r2SCAN gives a Sc_Si-S_C pair in 4H-silicon carbide (4H polytype, charge +1, C3v symmetry, atom: the defect's S, with 3 Si and 1 Sc as neighbours) an on-site force constant (stiffest axis, with all other atoms held) of 19.3 eV/Å², an on-site force constant (middle axis, with all other atoms held) of 19.1 eV/Å² and an on-site force constant (softest axis, with all other atoms held) of 17.9 eV/Å². r2SCAN predicts that manganese segregated at the Mo(110)∥TiN(001) coincidence interface (one solute atom per 0.84 nm², matched at 12:10 surface cells, rotated by 26.2°, TiN strained by -1.9% and -4.1%) (remark: not checked against measurements; an idealized interface, with no sites tried inside the TiN; the fracture surfaces are metastable) has a free-surface segregation energy from a substitutional site in bulk Mo (negative if bound) (solute on the TiN fracture surface) of 1.76 eV. RPBE on r2SCAN+rVV10 geometries gives an orthorhombic (Pca2_1) Hf₀.₅Zr₀.₅O₂(001) ferroelectric capacitor with Ti-terminated TiN(111) electrodes at zero bias (8 cation planes thick, ordered alloy, rock-salt TiN strained to fit the film, single domain, polarization counted from cubic fluorite, with Ga in place of all the outermost cations and 1/2 O removed for each outermost cation at its top interface, polarized toward the top interface) (remark: the same calculation in HSE06 missed its lab check; an interface reacted) an electron barrier (interface that the polarization points away from) of 0.88 eV, an electron barrier (interface that the polarization points toward) of 1.46 eV, a hole barrier (interface that the polarization points away from) of 3.28 eV and a hole barrier (interface that the polarization points toward) of 2.70 eV. r2SCAN+rVV10//rev-vdW-DF2 gives Si₂H₆* dissociation to 2 SiH₃* on NiSi₂(111) (Si-terminated) with a preadsorbed PF₃ coverage of 1.7 nm⁻² (1.15 nm² cell) (remark: the same calculation in rev-vdW-DF2 missed its lab check on clean surfaces' barriers; only an estimate, as no saddle converged) an activation barrier from the adsorbed reactant of 0.75 eV, an energy of the transition state relative to the gas-phase reactant of 0.36 eV and an energy of the transition state less that on the clean surface, both relative to the gas of -0.15 eV.